{"formula": "CeSc2WO8", "sg": "Cmmm", "xc": "r²SCAN", "volume [Å³ per atom]": 12.6}
{"formula": "triclinic K2PS5", "sg": "P-1, #2", "xc": "r²SCAN+rVV10", "volume [Å³ per atom]": 26.2}
{"formula": "tetragonal CaAu3Ga4", "sg": "P4/mmm, #123", "xc": "r²SCAN", "volume [Å³ per atom]": 19.9}
{"formula": "tetragonal YPdSb2", "sg": "P4/nmm, #129", "xc": "r²SCAN", "volume [Å³ per atom]": 23.5}